Pt2Pd3Cu intermetallic in P4/mmm | hybrid DFT (HSE06) | computed energy gap: 0.00 eV
CdZnHg2Se3Te in Cm | WC | computed energy gap: 0.00 eV
TaRhCoZn intermetallic in I-4m2, P = 5 GPa | optB86b-vdW | computed energy gap: 0.00 eV
ordered Zn0.5Cd0.5S in Pmc21 | DD-RSH-CAM | computed energy gap: 3.25 eV
lead tin telluride (Pb5SnTe6) in C2/m | HISS | computed energy gap: 0.99 eV
Sr2Ca4P3At3 in C2/m | HSE03 | computed energy gap: 2.30 eV
Ga6AlSb7 in R3m | r2SCAN+D4 | computed energy gap: 0.50 eV
RbLiCdO2 in C2/m, +3% biaxial strain in the (001) plane, other dimensions held | DFT (r2SCAN) | computed energy gap: 1.62 eV